Relaxed structures from a DFT study of an N vacancy near the interface of Al2O3 on Al0.25Ga0.75N(0001)

They can include metastable forms and reference structures, such as a clean host or a free molecule. Learned potentials proposed many of the starting structures, and made any amorphous part.

A periodic cell (Al71Ga56H4N74O79, net moment 1 μB), relaxed in r2SCAN:
284
Lattice="11.4785 0 0 -0.4415 11.47 0 -0.3357 -0.4538 23.5157" pbc="T T T"
N 3.494 0.896 0.021
N 5.582 3.184 0.04
N 2.53 4.011 0.134
N 10.964 4.801 0.128
N 7.853 5.497 0.064
N 0.808 10.09 0.071
N 0.364 1.684 0.207
N 8.732 2.404 0.153
N 4.726 6.291 0.187
N 6.932 8.599 0.181
N 3.961 9.347 0.24
N 6.545 0.176 0.312
N 1.749 7.088 0.281
N 10.055 7.846 0.337
N 9.122 10.926 0.333
Al 5.178 1.465 0.73
Ga 2.186 2.189 0.736
Ga 7.354 3.723 0.689
Ga 10.483 3.009 0.756
Ga 4.328 4.471 0.767
Ga 1.23 5.269 0.824
Ga 9.576 6.001 0.814
Ga 6.551 6.767 0.773
Al 3.513 7.587 0.809
Ga 2.572 10.631 0.76
Ga 10.964 11.339 0.816
Al 8.292 0.726 0.883
Ga 0.368 8.353 0.864
Ga 8.676 9.096 0.902
Al 5.679 9.847 0.851
N 5.168 1.397 2.675
N 2.15 2.188 2.714
N 10.521 2.972 2.708
N 7.395 3.726 2.689
N 4.311 4.497 2.727
N 6.537 6.803 2.726
N 3.452 7.584 2.688
N 5.679 9.905 2.735
N 2.551 10.677 2.722
N 8.247 0.687 2.76
N 1.25 5.344 2.801
N 9.613 6.011 2.765
N 0.416 8.292 2.825
N 8.736 9.09 2.816
N 10.957 11.364 2.761
Al 6.507 0.193 3.341
Al 3.437 0.943 3.342
Ga 5.633 3.198 3.323
Ga 4.773 6.285 3.342
Ga 3.89 9.391 3.337
Ga 0.364 1.696 3.364
Ga 8.735 2.478 3.359
Ga 2.544 3.995 3.369
Ga 10.947 4.749 3.393
Ga 7.832 5.501 3.36
Al 1.766 7.084 3.353
Ga 10.07 7.798 3.389
Ga 6.959 8.583 3.402
Ga 0.816 10.107 3.418
Ga 9.166 10.891 3.398
N 6.516 0.187 5.24
N 3.376 0.912 5.259
N 0.302 1.695 5.322
N 8.763 2.466 5.317
N 5.615 3.217 5.281
N 2.484 4.049 5.321
N 10.868 4.666 5.339
N 7.786 5.536 5.312
N 4.798 6.313 5.295
N 10.001 7.818 5.331
N 3.86 9.431 5.282
N 9.167 10.83 5.349
N 6.985 8.562 5.353
N 0.825 10.042 5.362
Ga 3.37 7.592 5.793
Ga 8.277 0.674 5.929
Ga 5.159 1.428 5.902
Ga 7.393 3.726 5.918
Ga 4.29 4.522 5.891
Ga 9.576 6.006 5.924
Al 6.519 6.809 5.909
Al 8.727 9.081 5.934
Ga 5.638 9.874 5.915
Al 2.541 10.626 5.923
Ga 2.072 2.222 5.952
Al 10.483 2.928 5.956
Ga 1.109 5.351 5.991
Ga 0.346 8.178 5.958
Ga -0.527 11.346 5.968
N 4.256 4.492 7.831
N 6.52 6.805 7.795
N 3.397 7.615 7.801
N 8.745 9.09 7.83
N 2.557 10.605 7.822
N -0.065 -0.062 7.923
N 8.276 0.696 7.889
N 5.15 1.441 7.853
N 2.047 2.224 7.928
N 10.484 2.89 7.867
N 7.427 3.692 7.873
N 9.6 6.001 7.868
N 0.337 8.304 7.905
N 5.576 9.869 7.861
N 1.229 5.21 7.97
Ga 5.615 3.233 8.438
Ga 4.732 6.305 8.387
Ga 6.952 8.613 8.441
Al 3.84 9.363 8.446
Ga 6.49 0.186 8.502
Ga 3.386 0.917 8.508
Al 0.321 1.68 8.546
Al 8.735 2.438 8.469
Al 2.562 3.962 8.484
Ga 10.882 4.706 8.522
Ga 7.821 5.517 8.47
Ga 1.67 7.042 8.514
Ga 10.042 7.78 8.513
Ga 0.802 10.086 8.534
Ga 9.186 10.876 8.504
N 4.753 6.281 10.316
N 8.767 2.458 10.355
N 5.596 3.267 10.376
N 2.648 3.973 10.396
N 7.799 5.532 10.42
N 6.93 8.693 10.375
N 3.844 9.403 10.352
N 6.449 0.2 10.463
N 3.361 0.884 10.481
N 0.296 1.676 10.498
N 10.861 4.689 10.492
N 1.687 7.024 10.489
N 10.051 7.752 10.46
N 0.843 10.04 10.503
N 9.206 10.878 10.451
Ga 7.397 3.71 10.919
Ga 1.226 5.192 10.888
Ga 5.115 1.511 11.029
Al 4.377 4.563 10.98
Ga 6.489 6.862 10.954
Ga 3.486 7.593 10.976
Ga 8.738 9.102 11.003
Al 5.583 9.901 10.982
Ga 8.268 0.675 11.07
Ga 2.079 2.223 11.067
Al 10.449 2.921 11.053
Ga 0.332 8.252 11.145
Al 2.547 10.592 11.108
Ga -0.067 -0.19 11.186
Ga 9.528 6.003 11.18
H 8.29 0.673 12.604
O 4.744 4.767 12.741
O 1.163 4.987 12.722
O 6.592 7.336 12.724
O 5.328 9.899 12.724
O 7.338 3.367 12.755
O 3.869 7.473 12.779
O 9.061 8.956 12.826
O 4.735 2.025 12.852
O 10.407 2.97 12.879
O 2.589 10.782 12.907
O 1.87 2.42 12.99
O 8.998 6.103 13.014
O 0.23 7.874 13.049
O -0.249 10.723 12.992
Al 5.693 3.392 13.624
Al 8.15 7.64 13.556
Al 0.516 3.559 13.669
Al 5.317 8.286 13.695
Al 8.762 2.852 13.754
Al 3.987 6.025 13.803
Al 0.837 6.372 13.783
Al 4.167 10.733 13.831
Al 10.57 9.187 13.949
Al 3.319 2.172 13.988
Al 1.141 11.156 14.184
O 8.691 1.281 14.625
O -0.362 5.356 14.603
O 2.404 6.17 14.657
O 5.55 0.397 14.817
O 4.143 3.554 14.839
Al 9.336 5.704 14.8
O 6.963 8.557 14.756
O 5.1 6.768 14.92
O 4.243 9.303 14.867
O 3.102 0.695 14.997
O 9.602 7.602 14.989
O 0.442 0.804 15.058
O 6.684 2.915 15.089
O 9.031 3.951 15.061
O 0.756 9.653 15.124
O 9.477 10.192 15.12
Al 10.169 0.446 15.258
Al 7.047 1.087 15.437
O 0.866 3.356 15.403
O 7.525 5.85 15.527
Al 8.003 9.543 15.844
Al 6.509 7.231 16.012
Al 7.501 4.138 16.186
Al -0.111 4.743 16.333
Al 4.515 0.758 16.354
Al 2.357 6.356 16.426
O 7.269 11.011 16.413
Al 0.557 1.929 16.552
Al 4.356 3.874 16.584
Al 4.032 9.033 16.558
O 2.517 8.105 16.74
O 10.313 1.28 16.783
O 9.75 5.696 16.822
Al 0.996 9.123 16.776
O 0.744 6.14 16.891
Al 9.651 7.479 16.909
O 6.152 1.343 17.041
O 7.988 8.171 16.983
O 3.82 2.277 17.126
O 5.934 4.428 17.234
O 5.312 7.949 17.224
O 3.277 5.125 17.294
O 10.813 8.784 17.301
O 3.954 10.666 17.299
O -0.206 3.411 17.551
O 8.491 3.704 17.671
Al 7.165 0.295 17.936
O 1.516 1.326 17.989
Al 9.614 2.387 17.953
O 1.575 9.814 18.366
Al 9.084 5.252 18.558
O 8.489 1.111 18.657
Al 3.268 2.241 18.806
O 9.731 7.127 18.868
Al 5.072 7.586 18.948
Al 10.28 9.209 18.977
Al 1.524 -0.077 19.103
Al 5.895 4.547 19.058
O 5.903 10.711 19.091
O 2.105 3.597 19.205
Al 2.926 5.225 19.243
O 8.685 10.024 19.208
Al 4.086 10.58 19.216
O -0.628 10.925 19.185
Al 0.279 3.369 19.336
O 4.652 5.923 19.316
O 3.748 8.738 19.271
O 1.692 6.569 19.363
O 3.398 0.536 19.471
O 10.561 2.065 19.484
O 4.79 3.191 19.529
O 10.649 4.849 19.496
Al 1.949 8.373 19.527
Al 9.85 0.394 19.566
O 7.535 5.128 19.576
Al -0.176 6.579 19.694
Al 7.112 9.607 19.722
O 6.505 8.012 19.804
O 0.124 8.434 19.956
O 1.583 -0.339 21.026
O 6.718 1.995 21.221
O 0.549 3.527 21.223
O 3.042 5.04 21.175
O 3.987 10.545 21.189
O 9.297 0.528 21.294
O 2.053 8.594 21.348
O 3.403 2.211 21.437
Al 5.227 2.852 21.417
O 5.8 4.675 21.413
O 8.942 3.769 21.476
Al 7.597 5.047 21.511
O 10.827 6.29 21.464
O 7.236 9.68 21.494
Al 3.181 0.386 21.554
O 8.028 6.845 21.607
O 4.828 7.564 21.593
O 10.024 9.198 21.626
Al 0.476 9.52 21.631
Al 10.599 4.467 21.723
Al 8.337 2.039 21.771
Al 2.238 3.561 21.765
Al 4.475 5.813 21.833
Al 6.632 7.994 21.752
Al 3.678 8.933 21.892
Al 9.637 7.46 22.022
Al 8.749 10.397 22.029
H 0.025 1.204 22.701
H 6.237 -0.287 22.802
H 1.358 6.648 22.776

A periodic cell (Al71Ga56H4N74O79, charge +1), relaxed in r2SCAN:
284
Lattice="11.4785 0 0 -0.4415 11.47 0 -0.3357 -0.4538 23.5157" pbc="T T T"
N 3.488 0.887 0.017
N 5.575 3.177 0.045
N 2.527 4 0.121
N 10.942 4.796 0.109
N 7.839 5.495 0.07
N 0.798 10.093 0.065
N 0.352 1.684 0.197
N 8.719 2.399 0.151
N 4.709 6.29 0.203
N 6.918 8.593 0.189
N 6.532 0.165 0.316
N 1.731 7.082 0.296
N 10.035 7.844 0.331
N 3.945 9.331 0.254
N 9.109 10.922 0.331
Al 5.171 1.459 0.723
Ga 2.178 2.177 0.715
Ga 10.468 3.006 0.741
Ga 7.344 3.718 0.681
Ga 4.322 4.462 0.758
Ga 1.211 5.243 0.78
Ga 9.563 5.998 0.802
Ga 6.538 6.763 0.775
Al 3.495 7.578 0.825
Ga 0.341 8.363 0.833
Ga 2.563 10.627 0.751
Ga 10.949 11.343 0.8
Al 8.278 0.721 0.877
Ga 8.66 9.095 0.896
Al 5.664 9.839 0.854
N 5.164 1.391 2.673
N 2.145 2.171 2.699
N 10.511 2.971 2.703
N 7.392 3.725 2.687
N 4.308 4.49 2.725
N 6.515 6.798 2.736
N 3.398 7.562 2.734
N 5.654 9.892 2.746
N 2.545 10.669 2.72
N 10.943 11.37 2.749
N 8.234 0.682 2.76
N 1.232 5.303 2.767
N 9.605 6.012 2.763
N 0.387 8.306 2.805
N 8.72 9.089 2.818
Al 1.682 7.046 3.224
Al 6.496 0.185 3.337
Al 3.437 0.935 3.331
Ga 0.359 1.699 3.349
Ga 8.728 2.474 3.35
Ga 5.634 3.19 3.314
Ga 2.549 3.969 3.336
Ga 4.755 6.273 3.344
Ga 3.867 9.378 3.34
Ga 10.933 4.743 3.374
Ga 7.822 5.498 3.352
Ga 10.052 7.801 3.375
Ga 6.945 8.579 3.401
Ga 0.805 10.126 3.391
Ga 9.156 10.893 3.388
N 6.511 0.173 5.239
N 3.395 0.899 5.252
N 0.309 1.718 5.311
N 8.782 2.478 5.311
N 5.637 3.214 5.275
N 2.533 3.996 5.292
N 10.932 4.718 5.338
N 7.799 5.544 5.309
N 4.767 6.317 5.304
N 10.047 7.829 5.33
N 3.819 9.375 5.293
N 0.826 10.108 5.339
N 9.168 10.835 5.343
N 6.987 8.558 5.353
Ga 8.279 0.679 5.926
Ga 5.171 1.428 5.903
Ga 2.089 2.19 5.95
Ga 7.409 3.729 5.918
Ga 4.318 4.501 5.894
Ga 9.591 6.021 5.926
Al 6.522 6.808 5.911
Ga 3.417 7.58 5.92
Al 8.731 9.087 5.932
Ga 5.633 9.864 5.917
Al 2.546 10.635 5.929
Ga 11.377 -0.083 5.965
Al 10.501 2.953 5.951
Ga 1.214 5.247 5.967
Ga 0.334 8.333 5.953
N 4.267 4.493 7.829
N 6.525 6.806 7.794
N 8.752 9.093 7.824
N 2.563 10.607 7.823
N -0.06 -0.054 7.918
N 8.282 0.702 7.882
N 5.156 1.443 7.851
N 2.054 2.23 7.921
N 10.497 2.904 7.857
N 7.436 3.697 7.869
N 1.249 5.232 7.921
N 9.611 6.009 7.862
N 3.416 7.618 7.857
N 0.349 8.308 7.882
N 5.579 9.871 7.859
Ga 5.627 3.231 8.444
Ga 4.756 6.292 8.417
Ga 6.959 8.615 8.445
Ga 6.498 0.191 8.505
Ga 3.394 0.924 8.517
Al 0.328 1.687 8.549
Al 8.745 2.445 8.467
Al 2.575 3.966 8.485
Ga 10.894 4.716 8.515
Ga 7.831 5.519 8.473
Ga 1.674 7.052 8.529
Ga 10.047 7.787 8.515
Al 3.851 9.382 8.474
Ga 0.808 10.1 8.544
Ga 9.19 10.882 8.506
N 8.775 2.464 10.349
N 4.762 6.28 10.331
N 5.601 3.27 10.376
N 2.65 3.98 10.389
N 7.809 5.535 10.418
N 6.936 8.696 10.375
N 3.851 9.411 10.365
N 9.211 10.881 10.447
N 6.456 0.203 10.463
N 3.364 0.889 10.482
N 0.301 1.68 10.494
N 10.875 4.695 10.478
N 1.69 7.028 10.486
N 10.061 7.758 10.454
N 0.847 10.042 10.501
Ga 7.404 3.712 10.923
Ga 1.233 5.198 10.901
Ga 5.121 1.513 11.036
Al 4.382 4.562 10.99
Ga 6.5 6.863 10.965
Ga 3.493 7.598 10.985
Ga 8.744 9.106 11.008
Al 5.593 9.906 10.994
Ga 8.276 0.681 11.071
Ga 2.081 2.228 11.074
Al 10.456 2.927 11.053
Al 2.55 10.598 11.117
Ga -0.065 -0.185 11.192
Ga 9.536 6.008 11.181
Ga 0.335 8.257 11.157
H 8.306 0.677 12.604
O 4.747 4.767 12.745
O 1.167 4.994 12.725
O 6.599 7.341 12.728
O 5.334 9.903 12.731
O 7.339 3.363 12.753
O 3.873 7.474 12.782
O 9.069 8.955 12.826
O 4.733 2.028 12.85
O 10.407 2.978 12.874
O 2.59 10.781 12.909
O 1.869 2.428 12.989
O 9.005 6.103 13.008
O 0.235 7.874 13.049
O -0.244 10.724 12.99
Al 5.693 3.39 13.63
Al 8.158 7.642 13.564
Al 0.511 3.569 13.678
Al 5.323 8.289 13.703
Al 8.762 2.849 13.756
Al 3.991 6.026 13.809
Al 0.84 6.375 13.793
Al 4.167 10.735 13.837
Al 3.317 2.173 13.991
Al 10.574 9.189 13.958
Al 1.141 11.156 14.191
O 8.691 1.278 14.624
O -0.36 5.345 14.598
O 2.408 6.17 14.661
O 5.549 0.4 14.818
O 4.143 3.552 14.839
Al 9.338 5.699 14.799
O 6.967 8.559 14.758
O 5.105 6.771 14.922
O 4.243 9.303 14.868
O 3.101 0.691 14.994
O 9.608 7.597 14.987
O 0.441 0.801 15.064
O 6.689 2.913 15.087
O 9.033 3.948 15.061
O 0.75 9.647 15.122
O 9.476 10.191 15.122
Al 10.168 0.445 15.265
Al 7.048 1.086 15.441
O 0.867 3.354 15.409
O 7.529 5.85 15.521
Al 8.001 9.546 15.851
Al 6.513 7.231 16.015
Al 7.501 4.138 16.184
Al -0.112 4.742 16.337
Al 4.515 0.757 16.356
Al 2.356 6.356 16.429
O 7.269 11.014 16.419
Al 0.555 1.93 16.558
Al 4.348 3.872 16.584
Al 4.032 9.032 16.559
O 2.518 8.105 16.742
O 10.311 1.284 16.787
O 9.749 5.691 16.823
Al 0.993 9.117 16.776
O 0.738 6.15 16.88
Al 9.652 7.474 16.908
O 6.149 1.346 17.042
O 7.991 8.168 16.984
O 3.813 2.274 17.125
O 5.929 4.431 17.225
O 5.312 7.948 17.226
O 3.266 5.119 17.299
O 10.809 8.78 17.302
O 3.952 10.665 17.301
O -0.206 3.415 17.558
O 8.485 3.705 17.673
Al 7.158 0.296 17.94
O 1.515 1.331 18
Al 9.607 2.387 17.957
O 1.57 9.811 18.367
Al 9.076 5.25 18.561
O 8.482 1.111 18.661
Al 3.258 2.234 18.802
O 9.726 7.118 18.871
Al 5.066 7.582 18.946
Al 5.886 4.546 19.044
Al 10.274 9.211 18.973
Al 1.518 -0.081 19.103
O 5.897 10.709 19.095
O 2.103 3.593 19.222
Al 2.92 5.224 19.244
O 8.679 10.021 19.218
Al 4.082 10.574 19.215
O -0.635 10.925 19.183
Al 0.276 3.36 19.339
O 4.646 5.92 19.317
O 3.742 8.732 19.275
O 1.682 6.565 19.362
O 3.397 0.531 19.478
O 10.554 2.062 19.488
O 4.785 3.191 19.526
O 10.636 4.84 19.518
Al 1.944 8.369 19.526
Al 9.844 0.392 19.567
O 7.521 5.127 19.576
Al -0.182 6.578 19.697
Al 7.103 9.604 19.724
O 6.493 8.009 19.81
O 0.116 8.436 19.958
O 1.577 -0.343 21.024
O 6.702 1.981 21.224
O 0.539 3.517 21.227
O 3.031 5.044 21.18
O 3.982 10.533 21.198
O 9.29 0.526 21.296
O 3.402 2.205 21.437
Al 5.218 2.848 21.402
O 5.786 4.67 21.429
O 2.042 8.585 21.353
Al 3.179 0.379 21.542
O 8.92 3.764 21.474
Al 7.58 5.044 21.505
O 10.821 6.293 21.468
O 7.224 9.675 21.499
O 8.012 6.839 21.611
O 4.818 7.557 21.605
O 10.014 9.195 21.63
Al 0.465 9.517 21.619
Al 2.233 3.553 21.744
Al 10.581 4.465 21.69
Al 8.323 2.033 21.764
Al 4.463 5.81 21.841
Al 6.618 7.99 21.751
Al 3.667 8.923 21.896
Al 9.621 7.458 22.013
Al 8.738 10.393 22.024
H 0.01 1.208 22.69
H 6.224 -0.305 22.805
H 1.359 6.652 22.789

A periodic cell (Al71Ga56H4N74O79, charge +2, net moment 1 μB), relaxed in r2SCAN:
284
Lattice="11.4785 0 0 -0.4415 11.47 0 -0.3357 -0.4538 23.5157" pbc="T T T"
N 3.49 0.887 0.013
N 5.578 3.176 0.047
N 8.718 2.399 0.145
N 2.533 3.994 0.109
N 10.936 4.794 0.093
N 7.841 5.494 0.068
N 0.799 10.101 0.059
N 0.353 1.688 0.19
N 4.717 6.286 0.19
N 6.918 8.593 0.185
N 3.949 9.337 0.242
N 6.534 0.167 0.31
N 1.732 7.084 0.327
N 10.03 7.845 0.325
N 9.11 10.923 0.327
Al 5.173 1.46 0.715
Ga 2.182 2.174 0.701
Ga 10.464 3.005 0.725
Ga 7.345 3.717 0.671
Ga 4.326 4.461 0.744
Ga 1.205 5.217 0.745
Ga 2.566 10.629 0.737
Ga 9.564 5.997 0.788
Ga 6.544 6.762 0.762
Al 3.521 7.585 0.796
Ga 0.323 8.383 0.806
Al 5.668 9.844 0.84
Ga 10.947 11.35 0.789
Al 8.279 0.722 0.867
Ga 8.657 9.1 0.886
N 5.165 1.392 2.669
N 2.146 2.169 2.693
N 10.51 2.971 2.694
N 7.393 3.726 2.684
N 4.309 4.49 2.72
N 6.52 6.798 2.731
N 3.417 7.566 2.716
N 5.656 9.894 2.738
N 2.546 10.667 2.715
N 10.943 11.373 2.744
N 8.235 0.683 2.753
N 1.23 5.288 2.751
N 9.609 6.013 2.758
N 0.379 8.315 2.796
N 8.72 9.092 2.813
Al 1.683 7.045 3.018
Al 6.498 0.188 3.325
Al 3.441 0.935 3.321
Ga 0.359 1.702 3.336
Ga 8.726 2.474 3.338
Ga 5.637 3.189 3.304
Ga 2.554 3.963 3.318
Ga 7.826 5.496 3.341
Ga 4.763 6.268 3.325
Ga 3.872 9.384 3.32
Ga 10.929 4.74 3.355
Ga 10.046 7.801 3.358
Ga 6.944 8.58 3.387
Ga 0.806 10.134 3.375
Ga 9.155 10.896 3.378
N 6.514 0.181 5.231
N 3.4 0.891 5.246
N 0.31 1.728 5.305
N 8.775 2.475 5.304
N 5.636 3.216 5.27
N 2.544 3.98 5.282
N 10.918 4.708 5.328
N 7.811 5.54 5.303
N 4.788 6.307 5.293
N 10.026 7.831 5.321
N 6.978 8.559 5.347
N 3.828 9.389 5.281
N 0.823 10.13 5.331
N 9.167 10.838 5.339
Ga 8.277 0.682 5.925
Ga 5.173 1.432 5.902
Al 10.481 2.937 5.95
Ga 7.408 3.728 5.916
Ga 4.324 4.494 5.899
Ga 9.59 6.019 5.933
Al 6.549 6.801 5.909
Al 8.706 9.098 5.93
Ga 5.652 9.887 5.918
Al 2.548 10.638 5.934
Ga 11.363 -0.054 5.966
Ga 2.097 2.162 5.951
Ga 1.173 5.064 6.026
Ga 3.598 7.633 5.97
Ga 0.2 8.467 6.008
N 5.157 1.442 7.848
N 4.267 4.491 7.829
N 6.528 6.804 7.79
N 8.752 9.092 7.82
N 2.563 10.605 7.824
N -0.06 -0.053 7.916
N 8.282 0.701 7.88
N 2.056 2.228 7.919
N 10.496 2.903 7.855
N 7.438 3.696 7.866
N 1.248 5.218 7.932
N 9.613 6.009 7.864
N 3.428 7.619 7.864
N 0.342 8.314 7.891
N 5.579 9.871 7.856
Ga 5.632 3.227 8.45
Ga 4.77 6.278 8.436
Ga 6.5 0.193 8.512
Ga 3.399 0.924 8.525
Al 8.743 2.442 8.473
Al 2.588 3.953 8.505
Ga 10.876 4.709 8.539
Ga 7.83 5.515 8.481
Ga 1.675 7.05 8.518
Ga 10.031 7.783 8.535
Ga 6.958 8.615 8.453
Al 3.856 9.395 8.491
Ga 9.188 10.882 8.513
Al 0.327 1.688 8.558
Ga 0.812 10.115 8.564
N 4.765 6.278 10.338
N 8.777 2.462 10.35
N 5.603 3.269 10.377
N 2.654 3.978 10.396
N 7.81 5.534 10.42
N 6.936 8.695 10.377
N 3.852 9.411 10.371
N 9.212 10.88 10.449
N 6.457 0.203 10.464
N 3.365 0.889 10.484
N 0.302 1.679 10.496
N 10.876 4.694 10.487
N 1.691 7.028 10.469
N 10.06 7.757 10.461
N 0.848 10.042 10.507
Ga 7.406 3.71 10.93
Ga 1.236 5.198 10.908
Ga 5.122 1.513 11.046
Al 4.386 4.558 11.003
Ga 6.503 6.862 10.977
Ga 3.494 7.596 10.992
Ga 8.742 9.108 11.021
Al 5.595 9.907 11.005
Ga 8.276 0.68 11.078
Ga 2.081 2.225 11.089
Al 10.456 2.923 11.064
Al 2.552 10.598 11.127
Ga -0.067 -0.185 11.205
Ga 9.535 6.007 11.197
Ga 0.337 8.255 11.164
H 8.304 0.668 12.61
O 4.757 4.769 12.749
O 1.176 4.999 12.726
O 6.602 7.347 12.732
O 5.331 9.907 12.737
O 7.341 3.358 12.754
O 3.873 7.472 12.784
O 9.072 8.952 12.831
O 4.729 2.031 12.851
O 10.407 2.979 12.879
O 2.588 10.779 12.911
O 1.867 2.431 12.994
O 9.004 6.101 13.013
O 0.241 7.87 13.046
O -0.244 10.723 12.993
Al 5.696 3.389 13.637
Al 8.159 7.642 13.576
Al 0.508 3.58 13.688
Al 5.323 8.293 13.712
Al 8.761 2.848 13.764
Al 3.996 6.025 13.816
Al 0.847 6.377 13.8
Al 4.163 10.741 13.846
Al 3.314 2.175 13.999
Al 10.577 9.185 13.97
Al 1.143 11.153 14.197
O 8.695 1.274 14.623
O -0.355 5.336 14.593
O 2.414 6.169 14.665
O 5.555 0.404 14.82
O 4.146 3.557 14.839
Al 9.343 5.697 14.805
O 6.97 8.562 14.764
O 5.109 6.775 14.924
O 4.242 9.305 14.871
O 3.108 0.683 14.991
O 9.617 7.596 14.987
O 0.445 0.798 15.071
O 6.695 2.914 15.088
O 9.037 3.947 15.066
O 0.749 9.639 15.119
O 9.477 10.19 15.127
Al 10.17 0.444 15.271
Al 7.053 1.086 15.445
O 0.874 3.354 15.414
O 7.534 5.854 15.518
Al 8.002 9.549 15.858
Al 6.517 7.232 16.02
Al 7.503 4.141 16.185
Al -0.107 4.743 16.34
Al 4.522 0.758 16.358
Al 2.36 6.359 16.434
O 7.272 11.018 16.425
Al 0.557 1.932 16.561
Al 4.349 3.874 16.584
Al 4.036 9.034 16.562
O 2.522 8.106 16.747
O 10.313 1.289 16.79
O 9.754 5.69 16.821
Al 0.995 9.114 16.776
O 0.738 6.157 16.873
Al 9.657 7.473 16.91
O 6.152 1.35 17.044
O 7.995 8.167 16.987
O 3.813 2.275 17.118
O 5.929 4.438 17.221
O 5.314 7.949 17.229
O 3.266 5.119 17.305
O 10.812 8.781 17.302
O 3.955 10.666 17.302
O -0.203 3.42 17.563
O 8.486 3.709 17.676
Al 7.159 0.302 17.945
O 1.52 1.339 18.005
Al 9.606 2.389 17.96
O 1.573 9.813 18.366
Al 9.078 5.252 18.561
O 8.483 1.115 18.666
Al 3.253 2.232 18.792
O 9.73 7.11 18.871
Al 5.068 7.583 18.947
Al 5.888 4.547 19.038
Al 10.28 9.218 18.969
Al 1.522 -0.08 19.101
O 5.901 10.71 19.095
O 2.107 3.592 19.233
Al 2.921 5.226 19.242
O 8.685 10.022 19.221
Al 4.087 10.576 19.212
O -0.63 10.929 19.18
Al 0.28 3.354 19.339
O 4.647 5.921 19.326
O 3.745 8.733 19.284
O 1.682 6.566 19.359
O 3.399 0.531 19.477
O 10.555 2.063 19.489
O 4.787 3.191 19.518
O 10.635 4.836 19.534
Al 1.946 8.37 19.522
Al 9.847 0.394 19.565
O 7.52 5.13 19.573
Al -0.178 6.58 19.697
Al 7.106 9.604 19.719
O 6.498 8.009 19.809
O 0.117 8.44 19.956
O 1.581 -0.341 21.023
O 6.699 1.968 21.222
O 0.539 3.508 21.229
O 3.028 5.048 21.18
O 3.988 10.538 21.195
O 9.295 0.527 21.296
O 3.411 2.204 21.436
Al 5.219 2.844 21.384
O 5.789 4.662 21.426
O 2.041 8.582 21.354
Al 3.185 0.38 21.531
O 8.914 3.761 21.468
Al 7.58 5.042 21.493
O 10.83 6.298 21.471
O 7.226 9.675 21.498
O 8.013 6.835 21.61
O 4.822 7.557 21.604
O 10.018 9.196 21.632
Al 0.466 9.52 21.606
Al 2.237 3.549 21.724
Al 10.577 4.465 21.66
Al 6.621 7.99 21.742
Al 8.322 2.03 21.753
Al 4.47 5.808 21.821
Al 3.671 8.926 21.878
Al 9.621 7.459 22.001
Al 8.739 10.394 22.016
H 0.012 1.212 22.682
H 6.225 -0.3 22.799
H 1.358 6.656 22.818
